DFT-r2SCAN gives Si (space group Fd-3m, #227) ((001)[110] shear loading, all other σ_ij = 0) an energy increase ΔE relative to the unsheared crystal at 21% shear strain of 215.0 meV atom⁻¹, an energy increase ΔE relative to the unsheared crystal at 24.5% shear strain of 284.5 meV atom⁻¹, an energy increase ΔE relative to the unsheared crystal at 28% shear strain of 358.7 meV atom⁻¹, an energy increase ΔE relative to the unsheared crystal at 29.8% shear strain of 396.0 meV atom⁻¹ and an energy increase ΔE relative to the unsheared crystal at 31.5% shear strain of 432.7 meV atom⁻¹.
RPBE//rev-vdW-DF2 gives the SiH₂OC(CH₃)(CHC(CH₃)(O)) surface species on Ir(211) (remark: the same calculation in rev-vdW-DF2 missed its lab check; a pose with a barely broken bond is lower; some starts fell apart, so it may be short-lived) a formation energy referenced to gas-phase CH₄, H₂O, SiH₄ and H₂ of 4.13 eV.
PBEsol on rescaled r²SCAN geometries predicts that a substrate-free layer, 0.61 nm thick, parallel to the (100) plane of Al₃Sc (space group Pm-3m, #221) (3 atomic layers thick, Al-terminated top and bottom, top side covered with 6 ordered O adatoms per nm²) (remark: this method missed its lab check on elements' work functions) has an average work function of the top and bottom surfaces of 4.83 eV.
DFT-r2SCAN gives an In atom (bonded to 6 O at 2.07 to 2.33 Å) in a-InGaZnO (In:Ga:Zn = 10:1:1) (defect-free, melt-quenched sample 2) (remark: such values missed their lab check, which had only other elements; a learned potential made the glass) a ¹¹⁵In NMR quadrupolar coupling parameter C_Q of 203 MHz and a η_Q of 0.37.
rev-vdW-DF2 predicts that an ordered monolayer of the amine C18H39N (R-NH2 → RNH2*, R = octadecyl) on (-111) face of bare monoclinic ZrO₂ (coverage 2.25 molecules nm⁻², 1 per surface cell) has a tail gauche bond count of 0 per cell, an average number of bonds formed with the substrate of 1 per molecule and a N–Zr adsorption bond length (N of the molecule, Zr of the surface) of 2.42 Å.
r²SCAN+rVV10 predicts that a C atom (in a molecule with no bond to the surface; bonded to 3 H and N; one of 4 alike) of intact adsorbed Hf(NEtMe)4 on OH-terminated α-cristobalite SiO₂(101) bearing 4.9 single Si–OH groups per square nanometer (adsorbate coverage of 0.61 per nm²) (remark: at best metastable, as a reacted form is lower) has a length of the shortest carbon–hydrogen bond of 1.09 Å, a maximum bond distance r_max(C–H) of 1.10 Å, a r(C-N) of 1.45 Å and a height h above the top non-H atom of the adsorbate-free slab of 5.7 Å.
ωB97M-V//ωB97X-D3(BJ) predicts that the gas-phase DEA reaction IrCl₂Br + e⁻ → IrCl₂ + Br⁻ (remark: not checked against measurements) has a thermochemical reaction threshold ΔE(0 K) of -1.42 eV.
B3LYP-D4/C-PCM predicts that HF-induced B–O bond rupture in aqueous solution for the borosilicate glass model BF₂-OSi(OH)₃ (microsolvated by 3 extra waters, 1 mol/L etchant, associative route) (remark: this method missed its lab check; rough, as its top isn't a saddle) has a free energy rise between the two structures that determine the ωB97M-V barrier (25 °C) of 96.3 kJ mol⁻¹.
HSE06 ΔSCF on r²SCAN geometries predicts that an O atom (neighbours Ga at 1.81 Å (which has 4 O), Ga at 1.85 Å (4 O), Zn at 2.08 Å (4 O)) in InGaZnO₄ in the amorphous state (defect-free, melt-quenched sample 5) (remark: not checked against measurements; a learned potential made the glass) has an O 1s core-level binding energy shift relative to the O average in the defect-free film of 0.74 eV.
r²SCAN+rVV10//rev-vdW-DF2 predicts that Cu(acac)2 adsorbed on Al-terminated θ-CuAl2(001) precovered with 15.9 Al per nm² (1.83 nm² cell, acac: acetylacetonate) (remark: the same calculation in rev-vdW-DF2 missed its lab check on clean surfaces; a bond is so stretched that an adsorbate may be little more than its pieces; an adsorbed state may be short-lived; it may split as it lands) has an adsorption energy E_ads (negative = bound) of -4.38 eV and an adsorption energy difference from the bare surface (positive if weaker) of 0.11 eV.
rev-vdW-DF2 predicts that CH₃CH(CH₃)CH₃/RuSi(110) (CsCl-type, Ru/Si-terminated) (remark: this method missed its lab check) has an adsorption energy E_ads (negative = bound) of -0.50 eV and an E_f (vs. CH₄(g), H₂(g)) of 1.40 eV.
r²SCAN ΔSCF on HSE06 geometries predicts that an O atom (bonded to 4 Al at 1.92 to 1.98 Å; 3.5 Å into the amorphous Al2O3 from the interface) in a stack of a-Al₂O₃/(-201) β-Ga₂O₃ heterostructure (remark: atoms' shifts narrowly missed their lab check; one small model of the interface; the glass has partly ordered; includes this model's interface dipole) has an O 1s core-electron binding energy (CEBE) minus its mean inside the β-Ga₂O₃ of -0.47 eV.
RPBE on rescaled rev-vdW-DF2 geometries gives substitutional In on one Si site 0.5 Å below the Si-terminated (112) surface of tetragonal MoSi₂ (remark: the same calculation in rev-vdW-DF2 missed its lab check on pure metals) a substitution energy of In for Si (In referenced to gas-phase InH₃ minus 3/2 H₂, Si to solid Si) of -1.38 eV and an impurity segregation energy, E(this site) − E(same site type 4.4 Å deep) of -2.01 eV.
optB88-vdW//rev-vdW-DF2 gives BH₂OC(CH₃)(CHC(CH₃)(O))* → acac* + BH₂* on Ru(10-15) (acac: acetylacetonate) (remark: not checked against measurements) a ΔE of reaction with adsorbates at infinite separation of -0.23 eV.
r²SCAN + SOC gives Ba₃Al₅ (space group P6₃/mmc, #194) (r2SCAN-relaxed structure) an average Fermi velocity of 4.30 ×10⁵ m/s.
optB88-vdW//rev-vdW-DF2 predicts that C₂H₆ on Si-terminated NiSi₂(111) (remark: the same calculation in rev-vdW-DF2 missed its lab check) has an adsorption energy E_ads (negative = bound) of -0.26 eV and an E_f (vs. CH₄(g), H₂(g)) of 0.45 eV.
DD-RSH-CAM predicts that Mo-site Ti in 3R-MoS₂ (remark: less sure for a partly filled d or f shell; this method missed its lab check) has a (1−/2−) defect level above the top of the valence band of 0.62 eV and a (1−/2−) defect level below the bottom of the conduction band of 0.76 eV.
B2GP-PLYP-D3(BJ)//ωB97X-D3(BJ) predicts that gaseous Ni(dmap)2 (name: bis(1-dimethylamino-2-propoxo)nickel) has a S–T gap E_triplet − E_singlet (without ZPVE) of 0.22 eV.
DFT-HSE06 predicts that wurtzite Zn0.67Mg0.33O with Ce on 2.08% of the cation sites and compensating vacancies on 2.08% of the cation sites (stress-free, one quasi-random Zn30Mg16CeO48 cell, single domain) (remark: the same calculation in r2SCAN+rVV10 missed its lab check) has a piezoelectric modulus d33 of 12.3 pm/V, a piezoelectric modulus d31 of -5.4 pm/V, a piezoelectric modulus d15 of -8.5 pm/V and a d33,f (clamped film, along c) of 7.12 pm/V.
RPBE on rescaled r²SCAN geometries gives a free-standing 1.12 nm thick (10-10) film of Pd2Si (space group P-62m) (14 atomic layers, both faces Pd-terminated and cut 0.34 Å above the next Si layer) (remark: not checked against measurements) a per-atom excess energy E_exc vs. bulk (0 K) of 0.189 eV atom⁻¹ and an energy relative to bulk, normalised to the nominal surface area (T = 0 K) of 1.17 J m⁻².
optB88-vdW//rev-vdW-DF2 predicts that SiH₄ adsorbed on the Cl-precovered Si-terminated C54-TiSi₂(111) surface (10.3 Cl/nm²) (supercell area of 1.36 nm²) (remark: the same calculation in rev-vdW-DF2 missed its lab check on clean surfaces; the surface itself rearranges; the layer rearranges into a lower form than its reference; a pose with a barely broken bond is lower; an adsorbed state may be short-lived; the layer has a lower arrangement that the search missed; may include a further rebuilding of the surface) has an adsorption energy difference from the bare surface (positive if weaker) of -0.02 eV.
LAK on r²SCAN geometries gives a Zn atom (bonded to 5 O at 1.95 to 2.38 Å) in amorphous indium-zinc oxide (1:5 In:Zn) (defect-free, melt-quenched sample 1) (remark: such values missed their lab check; a learned potential made the glass) a C_Q(⁶⁷Zn) of 23.4 MHz.
ωB97M-V/SMD//B3LYP-D4 with 12 explicit outer waters predicts that [Ru(NH₃)(OH)(H₂O)₄]+ (solvent: water) (singlet octahedral complex) has a combined IAO charge of all outer-sphere H2O molecules of 0.16 e.
scalar-relativistic LDA predicts that an isolated Ge⁰–In⁰ atom pair (pair energy minus the sum of the isolated-atom energies, lowest state found) (remark: not checked against measurements) has an interaction potential at an internuclear distance of 1.4 Å of 26.39 eV, an interaction potential at an internuclear distance of 1.5 Å of 16.41 eV, an interaction potential at an internuclear distance of 1.6 Å of 9.865 eV, an interaction potential at an internuclear distance of 1.8 Å of 2.657 eV, an interaction potential at an internuclear distance of 2 Å of -0.457 eV and an interaction potential at an internuclear distance of 2.2 Å of -1.959 eV.
r²SCAN+rVV10 gives the 6-cation-layer unsupported (001) slab of anatase TiO₂ (space group I41/amd) (2×2 cell, with 1 × (O replaced by 2 Cl) on each face per 57 Å² cell) (remark: not checked against measurements; the k-mesh can miss a band edge) an IP (average of both sides) of 7.47 eV, a χ (mean of both faces) of 5.94 eV and a computed bandgap (counting any surface states) of 1.5 eV.
ωB97M-V without VV10//ωB97X-D3(BJ) gives gaseous Ta(NtBu)(NEtMe)3 (name: (tert-butylimido)tris(ethylmethylamido)tantalum (TBTEMT)) a permanent electric dipole moment of 1.54 D.
PBEsol (partly with r²SCAN force constants) + T-matrix and Boltzmann transport predicts that Si-site Be in 3C-SiC (space group F-43m, #216) (q = -1, 1 unpaired spin, defect density 1e20 cm⁻³, without phonon-carrier scattering) (remark: the same calculation in r2SCAN missed its lab check on dopants that give free carriers; leaves out scattering by the defect's spin or reorientation; from a small supercell, whose images affect the defect strongly; sensitive to a small gap between the defect's levels) has an average phonon-defect relaxation rate 1/τ at 2 THz, mass mismatch only of 0.034 ns⁻¹, an average phonon-defect relaxation rate 1/τ at 3 THz, mass mismatch only of 0.17 ns⁻¹, an average phonon-defect relaxation rate 1/τ at 4 THz, mass mismatch only of 0.56 ns⁻¹, an average phonon-defect relaxation rate 1/τ at 6 THz, mass mismatch only of 3.0 ns⁻¹, an average phonon-defect relaxation rate 1/τ at 8 THz, mass mismatch only of 12 ns⁻¹ and an average phonon-defect relaxation rate 1/τ at 12 THz, mass mismatch only of 78 ns⁻¹.
rev-vdW-DF2 predicts that the reaction Ta((CH3)3CN)(N(CH3)2)(NH3)* → Ta((CH3)3CN)(NH3)* + N(CH3)2* on N-terminated ε-TaN(10-11) (remark: this method missed its lab check) has a forward barrier E_a,fwd, referenced to the adsorbed reactant of 0.90 eV.
LAK on r²SCAN geometries gives an O atom (bonded to 4 Zn; 2.77 Å from the defect) at an O vacancy holding one H (charge +1; as H on metal; the missing O was bonded to 1 Ga and 2 Zn; nearest metals Ga at 1.9 Å, Zn at 2.0 Å, Zn at 2.6 Å, Zn at 2.8 Å and Zn at 2.9 Å) in amorphous Ga-Zn oxide (Ga:Zn = 1:5) (remark: such values missed their lab check; a learned potential made the glass; includes a lasting rearrangement of the glass) an oxygen-17 quadrupolar coupling C_Q of -1.87 MHz.
LC-ωPBE-D3(BJ)/SMD//B3LYP-D4 gives the aqueous-phase scission of the Si-O linkage by NH₂O⁻ in the Si(CH₃)₃-OSiH₃ cluster representing an organosilicate low-κ dielectric (microsolvated by 3 extra waters, 1 mol/L etchant, associative route) (remark: this method missed its lab check) a ΔG‡ at 25 °C (maximum rise in G from the reactants or any prior minimum) of 64.2 kJ mol⁻¹ and a log10 k (Eyring, per bond, k in s⁻¹, 25 °C, 1 M etchant) of 1.5.
PBE0-D3(BJ)//ωB97X-D3(BJ) predicts that gaseous PtBr2(CO) (name: dibromo(carbonyl)platinum) (remark: not checked against measurements) has a VIE of 9.32 eV, an adiabatic IE of 9.26 eV, a vertical electron affinity EA_v of 2.56 eV, an electron affinity E(optimized neutral) − E(optimized anion) of 3.16 eV and an anion vertical detachment energy of 3.60 eV.
rev-vdW-DF2 predicts that the reaction Mo((CH3)3CN)2(N(CH3)2)2* → Mo((CH3)3CN)(N(CH3)2)2* + (CH3)3CN* on Mo(110) precovered with 4.6 H per nm² (supercell area of 1.75 nm²) has a Mo-N bond length in the transition state (breaking bond) of 3.64 Å, a magnitude of the imaginary vibrational wavenumber at the saddle point, slab kept rigid of 88 cm-1, a q_Bader(ads) at the TS of -1.61 e and a zero-point vibrational energy correction to the forward reaction barrier of -0.02 eV.